Relaxed structures from a DFT study of these cases:
- tricarbonyl(trimethylenemethane)ruthenium adsorbed on a full inhibitor layer of butanethiol (bound by BuSH → C4H9S* + ½ H2; 6.1 per nm²) on bare W(110)
- the reaction Ru(tmm)(CO)3 → C7H5O3Ru* + H* (by C-H scission; Ru(tmm)(CO)3 = tricarbonyl(trimethylenemethane)ruthenium) at a full inhibitor layer of butanethiol (bound by BuSH → C4H9S* + ½ H2; 6.1 per nm²) on bare W(110)
- the reaction Ru(tmm)(CO)3 → Ru(tmm)(CO)2* + CO* (Ru(tmm)(CO)3 = tricarbonyl(trimethylenemethane)ruthenium) at a full inhibitor layer of butanethiol (bound by BuSH → C4H9S* + ½ H2; 6.1 per nm²) on bare W(110)
- the reaction [C4H9S]* + Ru(tmm)(CO)3 → [C4H9S]Ru(tmm)(CO)2* + CO (Ru(tmm)(CO)3 = tricarbonyl(trimethylenemethane)ruthenium) at a full inhibitor layer of butanethiol (bound by BuSH → C4H9S* + ½ H2; 6.1 per nm²) on bare W(110)
- tricarbonyl(trimethylenemethane)ruthenium adsorbed on a full inhibitor layer of butanethiol (bound by BuSH → C4H9S* + ½ H2; 6.1 per nm²), less one molecule per cell, on bare W(110)
- the reaction Ru(tmm)(CO)3 → C7H5O3Ru* + H* (by C-H scission; Ru(tmm)(CO)3 = tricarbonyl(trimethylenemethane)ruthenium) at a full inhibitor layer of butanethiol (bound by BuSH → C4H9S* + ½ H2; 6.1 per nm²), less one molecule per cell, on bare W(110)
- the reaction [C4H9S]* + Ru(tmm)(CO)3 → [C4H9S]Ru(tmm)(CO)2* + CO (Ru(tmm)(CO)3 = tricarbonyl(trimethylenemethane)ruthenium) at a full inhibitor layer of butanethiol (bound by BuSH → C4H9S* + ½ H2; 6.1 per nm²), less one molecule per cell, on bare W(110)

They can include metastable forms and reference structures, such as a clean host or a free molecule. Learned potentials proposed many of the starting structures, and made any amorphous part.

A slab (C32H72S8W84), relaxed in r2SCAN+rVV10 with the first 42 atoms held:
196
Lattice="12.9382 0 0 -5.9863 11.47 0 0 0 27.5" pbc="T T F"
W 3.862 0.273 6
W 11.586 0.819 6
W 6.373 1.365 6
W 1.159 1.912 6
W 8.883 2.458 6
W 3.669 3.004 6
W -1.545 3.55 6
W 6.179 4.096 6
W 0.965 4.643 6
W 8.69 5.189 6
W 3.476 5.735 6
W -1.738 6.281 6
W 5.986 6.827 6
W 0.772 7.374 6
W 8.497 7.92 6
W 3.283 8.466 6
W -1.931 9.012 6
W 5.793 9.558 6
W 0.579 10.104 6
W -4.635 10.651 6
W 3.09 11.197 6
W 0 0 8.235
W 7.724 0.546 8.235
W 2.51 1.092 8.235
W 10.235 1.639 8.235
W 5.021 2.185 8.235
W -0.193 2.731 8.235
W 7.531 3.277 8.235
W 2.317 3.823 8.235
W 10.042 4.37 8.235
W 4.828 4.916 8.235
W -0.386 5.462 8.235
W 7.338 6.008 8.235
W 2.124 6.554 8.235
W -3.09 7.101 8.235
W 4.635 7.647 8.235
W -0.579 8.193 8.235
W 7.145 8.739 8.235
W 1.931 9.285 8.235
W -3.283 9.832 8.235
W 4.441 10.378 8.235
W -0.772 10.924 8.235
W 3.86 0.274 10.455
W 11.581 0.826 10.475
W 6.375 1.356 10.459
W 1.156 1.896 10.485
W 8.876 2.472 10.451
W 3.667 3.003 10.473
W -1.53 3.563 10.494
W 6.167 4.096 10.461
W 0.948 4.627 10.47
W 8.698 5.181 10.46
W 3.465 5.739 10.481
W -1.742 6.286 10.483
W 5.982 6.826 10.465
W 0.769 7.361 10.493
W 8.486 7.917 10.458
W 3.277 8.467 10.454
W -1.924 9.002 10.461
W 5.799 9.571 10.494
W 0.584 10.097 10.471
W -4.622 10.646 10.455
W 3.092 11.196 10.474
W 7.732 0.558 12.616
W 2.521 1.088 12.629
W 10.234 1.637 12.624
W 4.833 4.914 12.641
W 7.324 6 12.636
W 2.144 6.58 12.608
W -0.562 8.181 12.645
W 7.142 8.718 12.629
W -3.278 9.811 12.621
W 5.033 2.17 12.651
W -0.178 2.74 12.694
W 7.536 3.258 12.663
W 2.336 3.801 12.653
W 10.016 4.371 12.677
W -3.103 7.093 12.657
W 4.618 7.627 12.684
W 1.925 9.273 12.692
W 4.421 10.313 12.65
W -0.775 10.913 12.655
W -0.377 5.432 12.801
W -5.967 11.452 12.754
S 11.191 0.302 14.407
S 3.973 3.481 14.47
S -1.542 6.944 14.537
S 6.31 7.233 14.477
S 0.796 10.693 14.492
S -4.203 11.08 14.501
S 8.883 3.452 14.694
S 0.256 3.999 14.755
H 6.411 1.266 15.663
H 7.6 5.25 15.707
H 7.294 9.097 15.729
H 3.496 0.717 15.777
H -1.476 9.031 15.755
C 7.012 0.394 15.94
H 1.934 1.552 15.939
H 11.345 2.89 15.916
H 4.073 5.449 15.857
C 2.428 0.576 15.972
H 8.061 0.691 15.955
C 4.472 4.441 15.998
H 5.565 4.482 15.984
C 8.49 4.701 16.015
H 8.077 7.545 16.045
C -1.087 8.037 15.996
C 7.109 8.048 15.97
H 0.005 8.076 16.009
C -0.989 3.773 16.126
H -1.643 4.645 16.088
H 9.326 5.405 16.063
C 11.654 0.144 16.19
H 6.179 10.652 16.24
H 12.387 0.938 16.355
H 3.788 10.91 16.959
H 10.005 1.181 17.101
H 5.327 8.43 17.114
H -0.459 10.871 17.127
C 10.516 0.215 17.183
H 2.842 3.689 17.171
C 3.934 3.766 17.243
H -2.76 7.453 17.209
C 6.261 7.859 17.209
H -3.354 10.298 17.205
C 0.573 11.227 17.238
H 4.316 2.739 17.289
H 7.395 3.34 17.261
C 8.296 3.962 17.326
H 5.959 6.807 17.284
C -1.664 7.471 17.278
C -3.825 11.289 17.256
H -1.343 6.43 17.395
H 1.183 10.339 17.448
H -4.9 11.109 17.356
H 0.41 2.815 17.455
H 9.13 3.267 17.475
C -0.254 3.69 17.452
H 0.404 4.562 17.558
H 5.984 1.582 18.222
H 3.736 0.703 18.425
C 6.644 0.728 18.413
H 7.352 5.567 18.395
H -1.584 9.297 18.416
H 7.263 9.327 18.43
C 2.651 0.568 18.49
H 7.656 1.142 18.463
H 2.225 1.578 18.49
H 11.073 2.757 18.529
C 4.323 4.514 18.514
H 5.412 4.622 18.541
C 8.199 4.889 18.531
H 3.917 5.532 18.474
H 7.961 7.732 18.514
C -1.248 8.26 18.517
C 7.005 8.265 18.479
C 11.068 0.017 18.596
C -1.196 3.614 18.649
H 9.09 5.526 18.567
H -0.154 8.302 18.568
H -1.842 4.499 18.656
H 5.545 10.499 18.651
H 11.876 0.738 18.77
H 3.222 10.899 19.536
C 6.284 0.084 19.746
C 10.02 0.145 19.689
H 9.578 1.144 19.702
C 6.209 7.975 19.745
H 5.243 8.486 19.732
H -0.731 11.185 19.745
H 7.167 3.49 19.831
H 2.765 3.696 19.786
C 3.851 3.812 19.781
C 8.05 4.135 19.845
H 6.009 6.904 19.842
H -2.899 7.638 19.782
C -1.805 7.661 19.801
H -3.293 10.314 19.813
C -3.701 11.329 19.787
H 4.289 2.813 19.86
H -1.458 6.633 19.937
H -4.787 11.247 19.893
H 0.193 2.623 19.991
C -0.454 3.505 19.974
H 8.919 3.497 20.027
H 0.947 10.701 19.958
H 0.181 4.38 20.14
H 6.384 0.793 20.571
H 6.747 8.297 20.64
H 2.667 0.396 20.658
H 4.132 4.371 20.676
H 7.953 4.817 20.693
H -1.5 8.235 20.679
H 4.464 11.428 20.675
H -1.144 3.429 20.818

A slab (C39H78O3RuS8W84), relaxed in r2SCAN+rVV10 with the first 42 atoms held:
213
Lattice="12.9382 0 0 -5.9863 11.47 0 0 0 32.5" pbc="T T F"
W 3.862 0.273 6
W 11.586 0.819 6
W 6.373 1.365 6
W 1.159 1.912 6
W 8.883 2.458 6
W 3.669 3.004 6
W -1.545 3.55 6
W 6.179 4.096 6
W 0.965 4.643 6
W 8.69 5.189 6
W 3.476 5.735 6
W -1.738 6.281 6
W 5.986 6.827 6
W 0.772 7.374 6
W 8.497 7.92 6
W 3.283 8.466 6
W -1.931 9.012 6
W 5.793 9.558 6
W 0.579 10.104 6
W -4.635 10.651 6
W 3.09 11.197 6
W 0 0 8.235
W 7.724 0.546 8.235
W 2.51 1.092 8.235
W 10.235 1.639 8.235
W 5.021 2.185 8.235
W -0.193 2.731 8.235
W 7.531 3.277 8.235
W 2.317 3.823 8.235
W 10.042 4.37 8.235
W 4.828 4.916 8.235
W -0.386 5.462 8.235
W 7.338 6.008 8.235
W 2.124 6.554 8.235
W -3.09 7.101 8.235
W 4.635 7.647 8.235
W -0.579 8.193 8.235
W 7.145 8.739 8.235
W 1.931 9.285 8.235
W -3.283 9.832 8.235
W 4.441 10.378 8.235
W -0.772 10.924 8.235
W 6.353 1.383 10.446
W 3.664 3.016 10.446
W -1.739 6.269 10.441
W 8.515 7.921 10.449
W 5.802 9.55 10.409
W 3.87 0.285 10.465
W 11.58 0.815 10.509
W 1.15 1.914 10.509
W 8.855 2.457 10.469
W -1.543 3.54 10.504
W 6.154 4.097 10.471
W 0.954 4.628 10.492
W 8.694 5.197 10.483
W 3.482 5.734 10.483
W 5.988 6.824 10.46
W 0.769 7.376 10.474
W 3.273 8.476 10.481
W -1.935 8.984 10.467
W 0.59 10.125 10.464
W -4.621 10.641 10.459
W 3.095 11.201 10.475
W 2.543 1.109 12.603
W 7.321 5.981 12.608
W 2.13 6.533 12.584
W -0.546 8.208 12.632
W 7.131 8.732 12.581
W 4.533 10.262 12.614
W -0.826 10.809 12.594
W 7.639 0.583 12.672
W 10.138 1.62 12.743
W 5.036 2.187 12.747
W -0.245 2.706 12.724
W 7.559 3.336 12.668
W 10.015 4.375 12.674
W 4.839 4.911 12.659
W -0.456 5.452 12.726
W -3.056 7.084 12.748
W -3.262 9.844 12.659
W -5.926 11.384 12.737
W 2.358 3.783 12.764
W 4.698 7.618 12.77
W 1.929 9.287 12.784
C 3.141 10.883 13.996
O 8.924 0.73 14.318
S 5.938 0.654 14.4
S 11.787 1.236 14.417
S 0.626 4.139 14.446
S 8.171 7.611 14.381
C 2.077 7.926 14.36
S -4.089 11.252 14.522
S 4.091 3.538 14.599
S -1.375 6.966 14.559
S 8.923 3.512 14.724
O 1.925 6.731 14.748
H 4.269 6.25 14.946
C 5.019 7.033 14.882
H 6.002 6.581 15.012
Ru 3.275 9.316 15.22
H 6.053 9.585 15.317
H 7.54 5.204 15.686
H -1.502 9.034 15.773
H 1.688 1.7 15.938
H 0.106 8.317 15.939
H 3.322 1.064 16.009
C 8.472 4.751 16.017
H 5.495 4.922 16.026
H 9.248 5.518 15.986
C 4.744 7.973 15.985
C -0.965 8.11 16.005
C 5.301 9.298 16.043
H 7.928 9.26 16.03
C 2.269 0.785 16.069
H -1.395 2.831 16.128
H 0.655 5.768 16.1
C 8.397 8.286 16.126
H 7.408 0.782 16.247
C 6.323 0.866 16.193
C 11.734 1.761 16.186
C 4.562 4.402 16.225
C 0.313 4.739 16.184
H -3.469 8.435 16.227
H -0.776 4.736 16.262
H 3.766 5.141 16.293
H 6.048 1.904 16.358
H -0.185 1.586 16.52
H 10.56 0.04 16.698
H -1.402 11.189 16.678
H 3.066 6.868 16.801
C 2.632 10.069 16.764
C 3.679 7.755 16.879
H 6.805 7.136 17.028
H 5.385 9.762 17.022
C 10.751 1.037 17.088
H 9.786 1.553 17.08
H 0.092 10.41 17.09
C -0.411 11.372 17.1
H 2.059 3.978 17.181
H -5.072 11.053 17.211
C 1.918 0.008 17.324
H 8.039 3.085 17.323
C 0.981 4.04 17.343
H -2.386 7.086 17.25
C -1.366 7.475 17.321
C 7.8 7.51 17.283
H 0.613 3.022 17.436
C 8.348 4.134 17.408
H -3.393 10.62 17.414
C 4.646 3.647 17.527
H -0.733 6.611 17.511
H 8.415 6.644 17.521
H 3.826 2.932 17.635
H 5.578 3.087 17.594
H 10.42 3.663 17.742
H 3.67 8.259 17.84
O 2.301 10.472 17.801
H 7.541 4.642 17.953
C 9.624 4.231 18.235
H 9.963 5.273 18.241
H -1.936 9.273 18.347
H 7.088 9.255 18.328
H 12.316 0.476 18.425
H 5.315 5.473 18.437
C 5.382 0.412 18.535
C 11.335 0.953 18.501
H 4.78 1.316 18.484
C -1.28 8.413 18.519
C 7.704 8.376 18.537
C 1.964 0.835 18.607
H 1.17 1.579 18.577
H 1.15 5.776 18.615
H -0.265 8.817 18.604
H 2.896 1.399 18.651
C 4.627 4.655 18.68
C 0.687 4.782 18.651
H -0.393 4.951 18.725
H 3.636 5.118 18.745
H 7.314 1.373 18.833
H -4.24 8.753 18.795
H 11.524 1.967 18.876
H -1.215 11.151 19.073
H 4.451 10.593 19.241
C 6.618 0.722 19.37
C 10.51 0.177 19.516
H 6.083 7.325 19.514
H 9.49 0.554 19.589
H 1.176 11.292 19.645
H 9.115 2.717 19.706
C 9.447 3.756 19.669
C 7.117 7.614 19.717
H 2.194 3.738 19.826
H -2.673 7.289 19.752
C -1.67 7.719 19.819
C 1.818 0.008 19.877
C 1.146 4.034 19.897
H 7.683 6.699 19.918
H -5.125 10.95 19.903
H 0.557 3.127 20.048
H 6.051 3.667 19.973
C 5.023 4.036 20.012
H -3.378 10.728 19.956
H -0.979 6.905 20.051
H 10.378 3.829 20.237
H 8.695 4.36 20.186
H 6.324 1.237 20.287
H 4.383 3.187 20.268
H 10.968 0.237 20.507
H 7.124 8.217 20.627
H -1.661 8.414 20.662
H 1.871 0.644 20.763
H 1.032 4.654 20.788
H 4.956 4.761 20.826

A slab (C32H72S8W84), relaxed in r2SCAN+rVV10 with the first 42 atoms held:
196
Lattice="12.9382 0 0 -5.9863 11.47 0 0 0 27.5" pbc="T T F"
W 3.862 0.273 6
W 11.586 0.819 6
W 6.373 1.365 6
W 1.159 1.912 6
W 8.883 2.458 6
W 3.669 3.004 6
W -1.545 3.55 6
W 6.179 4.096 6
W 0.965 4.643 6
W 8.69 5.189 6
W 3.476 5.735 6
W -1.738 6.281 6
W 5.986 6.827 6
W 0.772 7.374 6
W 8.497 7.92 6
W 3.283 8.466 6
W -1.931 9.012 6
W 5.793 9.558 6
W 0.579 10.104 6
W -4.635 10.651 6
W 3.09 11.197 6
W 0 0 8.235
W 7.724 0.546 8.235
W 2.51 1.092 8.235
W 10.235 1.639 8.235
W 5.021 2.185 8.235
W -0.193 2.731 8.235
W 7.531 3.277 8.235
W 2.317 3.823 8.235
W 10.042 4.37 8.235
W 4.828 4.916 8.235
W -0.386 5.462 8.235
W 7.338 6.008 8.235
W 2.124 6.554 8.235
W -3.09 7.101 8.235
W 4.635 7.647 8.235
W -0.579 8.193 8.235
W 7.145 8.739 8.235
W 1.931 9.285 8.235
W -3.283 9.832 8.235
W 4.441 10.378 8.235
W -0.772 10.924 8.235
W 8.869 2.475 10.44
W 3.28 8.459 10.446
W 3.862 0.277 10.462
W 11.581 0.825 10.475
W 6.379 1.358 10.464
W 1.168 1.912 10.507
W 3.684 3 10.459
W -1.534 3.565 10.485
W 6.17 4.103 10.463
W 0.957 4.626 10.481
W 8.693 5.186 10.459
W 3.463 5.726 10.499
W -1.752 6.287 10.458
W 5.985 6.824 10.471
W 0.77 7.361 10.495
W 8.483 7.922 10.457
W -1.92 9.007 10.458
W 5.797 9.572 10.5
W 0.576 10.1 10.469
W -4.625 10.65 10.457
W 3.091 11.191 10.481
W 7.73 0.555 12.615
W 2.523 1.088 12.637
W 10.222 1.619 12.626
W 5.032 2.171 12.641
W -0.224 2.701 12.632
W 4.831 4.924 12.649
W 7.332 6.003 12.65
W 2.157 6.615 12.61
W -3.11 7.098 12.631
W -0.57 8.192 12.642
W 7.144 8.725 12.629
W -3.268 9.812 12.623
W 7.546 3.268 12.656
W 10.03 4.357 12.668
W 4.623 7.629 12.697
W 1.911 9.263 12.697
W 4.405 10.305 12.652
W -0.777 10.921 12.662
W 2.34 3.798 12.788
W -0.423 5.466 12.762
W -5.964 11.445 12.789
S 11.185 0.361 14.422
S 4.093 3.472 14.513
S 0.614 4.088 14.456
S -1.57 6.873 14.514
S 6.299 7.281 14.487
S 0.861 10.589 14.476
S -4.202 11.043 14.498
S 8.913 3.449 14.681
H 3.302 1.01 15.727
H 7.48 1.13 15.708
H -1.221 8.95 15.714
H 5.324 5.165 15.767
H 8.947 5.652 15.757
H 6.602 9.284 15.818
H 8.036 8.228 15.86
C 7.518 0.064 15.952
C 2.358 0.53 15.996
H 11.792 1.991 16.009
C 4.526 4.472 16.04
C 8.557 4.673 16.046
H 0.068 7.775 16.037
C -1.015 7.91 15.979
C 6.946 8.256 15.957
H 2.576 11.212 16.011
C 11.147 1.113 16.112
H 1.595 1.299 16.137
H 7.47 4.737 16.126
H 1.218 5.67 16.119
H 10.118 1.47 16.202
C 0.6 4.768 16.183
H 3.625 5.058 16.242
H -0.441 5.071 16.32
H 5.901 3.143 17.018
H 5.706 0.069 17.103
H 2.087 3.52 17.127
H -2.604 10.458 17.086
C 4.909 3.575 17.2
H 10.276 4.115 17.211
C -1.727 7.482 17.248
H -2.783 7.772 17.188
H -4.348 10.399 17.241
C -3.495 11.085 17.201
C 0.757 11.191 17.206
H 6.609 11.408 17.186
C 11.543 0.229 17.27
H 4.216 2.727 17.259
H 0.44 2.933 17.284
C 1.053 3.841 17.287
C 9.182 4.132 17.319
H -1.718 6.389 17.336
H 6.739 6.588 17.278
C 6.456 7.646 17.254
H 5.36 7.679 17.283
H 0.712 10.102 17.317
H 4.969 10.773 17.256
H 8.883 3.082 17.442
H 7.437 1.417 18.334
H 5.532 5.22 18.44
H 8.123 8.282 18.449
H -1.122 9.179 18.422
H 6.787 9.412 18.43
C 7.372 0.329 18.456
C 2.559 0.409 18.502
H 3.405 1.105 18.462
C 4.894 4.336 18.524
H 9.101 5.944 18.487
H -0.026 7.818 18.515
C -1.089 8.087 18.495
C 7.029 8.347 18.481
H 2.417 11.438 18.543
H 1.661 1.035 18.572
C 11.302 0.973 18.585
H 10.25 1.272 18.631
H 11.872 1.91 18.576
C 0.92 4.541 18.641
C 8.797 4.896 18.579
H 1.545 5.442 18.636
H 3.882 4.719 18.699
H 7.706 4.902 18.668
H -0.112 4.893 18.757
H 6.357 3.119 19.567
H 5.569 0.345 19.657
H 2.314 3.277 19.723
C 5.338 3.49 19.708
H -2.387 10.43 19.738
C -3.314 11.005 19.743
C 0.614 11.463 19.725
C 11.662 0.164 19.822
H 4.691 2.618 19.836
C 1.295 3.657 19.822
H 10.495 4.239 19.762
C 9.404 4.281 19.833
C -1.757 7.633 19.785
H 5.427 7.809 19.84
C 6.518 7.771 19.795
H -2.82 7.887 19.791
H -4.14 10.292 19.798
H 6.739 11.382 19.836
H 0.629 2.793 19.896
H -1.679 6.55 19.907
H 6.818 6.727 19.912
H 0.585 10.383 19.889
H 5.115 10.696 19.855
H 9.05 3.255 19.972
H 7.051 0.455 20.606
H 5.316 4.06 20.639
H 2.658 0.136 20.655
H 11.441 0.719 20.736
H 9.149 4.849 20.73
H -1.3 8.101 20.66
H 6.906 8.326 20.653
H 1.231 4.206 20.764

A slab (C38H78O2RuS8W84), relaxed in r2SCAN+rVV10 with the first 42 atoms held:
211
Lattice="12.9382 0 0 -5.9863 11.47 0 0 0 32.5" pbc="T T F"
W 3.862 0.273 6
W 11.586 0.819 6
W 6.373 1.365 6
W 1.159 1.912 6
W 8.883 2.458 6
W 3.669 3.004 6
W -1.545 3.55 6
W 6.179 4.096 6
W 0.965 4.643 6
W 8.69 5.189 6
W 3.476 5.735 6
W -1.738 6.281 6
W 5.986 6.827 6
W 0.772 7.374 6
W 8.497 7.92 6
W 3.283 8.466 6
W -1.931 9.012 6
W 5.793 9.558 6
W 0.579 10.104 6
W -4.635 10.651 6
W 3.09 11.197 6
W 0 0 8.235
W 7.724 0.546 8.235
W 2.51 1.092 8.235
W 10.235 1.639 8.235
W 5.021 2.185 8.235
W -0.193 2.731 8.235
W 7.531 3.277 8.235
W 2.317 3.823 8.235
W 10.042 4.37 8.235
W 4.828 4.916 8.235
W -0.386 5.462 8.235
W 7.338 6.008 8.235
W 2.124 6.554 8.235
W -3.09 7.101 8.235
W 4.635 7.647 8.235
W -0.579 8.193 8.235
W 7.145 8.739 8.235
W 1.931 9.285 8.235
W -3.283 9.832 8.235
W 4.441 10.378 8.235
W -0.772 10.924 8.235
W -1.75 6.296 10.449
W 3.866 0.275 10.463
W 11.58 0.82 10.483
W 6.376 1.357 10.468
W 1.151 1.899 10.508
W 8.862 2.46 10.453
W 3.661 3.002 10.475
W -1.542 3.55 10.48
W 6.169 4.096 10.459
W 0.949 4.634 10.481
W 8.69 5.185 10.459
W 3.463 5.731 10.476
W 5.985 6.823 10.46
W 0.779 7.382 10.479
W 8.492 7.916 10.455
W 3.278 8.478 10.476
W -1.914 9.006 10.465
W 5.808 9.568 10.471
W 0.581 10.102 10.491
W -4.619 10.641 10.452
W 3.083 11.193 10.468
W 2.538 1.072 12.634
W 10.193 1.611 12.603
W 5.024 2.167 12.628
W 10.025 4.403 12.649
W 4.831 4.905 12.632
W -0.406 5.443 12.619
W 7.334 6.006 12.637
W 2.144 6.591 12.643
W 4.65 7.571 12.626
W 7.161 8.733 12.62
W -3.278 9.823 12.608
W 7.706 0.573 12.689
W 7.544 3.281 12.667
W 2.325 3.785 12.714
W -3.091 7.09 12.667
W -0.577 8.205 12.673
W 4.459 10.34 12.666
W -0.763 10.914 12.685
W -5.95 11.433 12.744
W -0.204 2.74 12.76
W 1.977 9.26 12.75
S 11.739 1.238 14.413
C 3.289 9.787 14.447
S 4.053 3.486 14.489
S 0.461 4.302 14.546
S 6.284 7.302 14.46
S -4.235 11.044 14.514
S 8.965 3.45 14.674
S -1.79 7.373 14.692
S 0.566 11.147 14.743
H 2.353 6.546 14.799
O 4.44 10.199 14.771
H 0.547 6.847 15.178
C 1.571 7.132 15.332
H 3.307 1.105 15.608
H 5.863 1.832 15.564
H 7.982 5.406 15.731
H -2.968 9.234 15.722
H 1.618 1.583 15.842
H 4.287 5.523 15.766
H 7.867 8.557 15.792
Ru 1.909 9.316 15.797
C 2.314 0.742 15.885
C 4.654 4.511 15.939
H 5.745 4.511 15.873
H 6.21 9.204 15.912
C 6.426 1.022 16.031
C 8.754 4.699 16.039
C 6.818 8.298 15.955
H 7.459 1.357 16.146
H -1.328 3.939 16.124
H 9.7 5.24 16.104
H -0.758 5.597 16.091
H 4.041 7.61 16.056
C -2.168 8.578 16.057
C 11.716 1.52 16.248
C -0.436 4.559 16.169
H -1.259 9.172 16.19
H 10.811 2.125 16.353
H -0.352 2.137 16.45
C 1.977 7.453 16.677
C 3.305 7.954 16.771
H 4.919 11.101 16.904
C 2.442 10.558 17.055
C 2.312 0.017 17.219
C 11.674 0.342 17.197
H 3.042 3.865 17.186
C 4.133 3.921 17.23
H 5.602 7.067 17.225
H -3.545 7.405 17.232
C 6.598 7.511 17.231
H 6.64 11.28 17.178
H 4.751 0.626 17.318
H 4.489 2.891 17.32
H 7.386 3.641 17.32
C 8.434 3.958 17.33
H 7.297 6.676 17.27
C -2.528 7.801 17.319
H -4.495 10.762 17.252
H -2.761 10.897 17.297
C 5.84 0.555 17.353
H 9.016 3.027 17.359
H 0.861 3.354 17.421
C 0.394 4.345 17.414
H 1.209 5.074 17.438
H -1.884 6.918 17.394
H -0.045 7.733 17.369
C 0.98 8.04 17.508
H 0.081 10.962 17.5
H 3.682 8.309 17.724
O 2.793 11.123 18.004
H 1.287 1.557 18.295
H 6.127 9.285 18.313
C 2.197 0.962 18.411
H 3.026 1.675 18.401
H 4.134 5.742 18.357
H 7.452 1.431 18.472
H 5.982 2.36 18.533
C 4.553 4.734 18.452
H 5.643 4.856 18.454
H 1.257 8.374 18.503
C 6.737 8.393 18.466
C 11.395 0.903 18.6
C 6.369 1.339 18.554
H 10.45 1.455 18.557
H -1.309 3.798 18.605
C 8.74 4.747 18.598
H 9.78 5.078 18.564
H -0.933 5.507 18.623
H 8.141 5.659 18.626
C -2.395 8.612 18.607
H 7.772 8.742 18.554
H -1.431 9.135 18.609
H -3.158 9.388 18.621
C -0.48 4.513 18.653
H -0.773 1.641 18.849
H 4.581 10.584 19.514
H 5.251 7.429 19.716
C 5.328 11.349 19.724
C 2.158 0.243 19.753
H 3.017 3.974 19.777
C 4.099 4.115 19.767
C 6.306 7.712 19.759
H -4.635 10.978 19.781
C 6.023 0.683 19.881
H 9.079 3.026 19.88
H 4.557 3.137 19.931
C 8.494 3.951 19.873
H -1.737 7.028 19.945
H -3.487 7.248 19.897
C -2.53 7.776 19.873
H 6.285 10.854 19.887
H 0.449 11.142 19.927
H -2.898 11.179 19.949
H 4.943 0.61 20.021
H 0.746 3.362 20.027
H 7.442 3.672 19.97
C 0.272 4.346 19.964
H 6.88 6.802 19.952
H 1.055 5.101 20.062
H 1.998 0.947 20.574
H 4.362 4.751 20.615
H 6.437 8.374 20.617
H 11.035 0.369 20.66
H 6.429 1.249 20.723
H -0.399 4.445 20.819
H 8.77 4.528 20.759
H -2.475 8.404 20.764
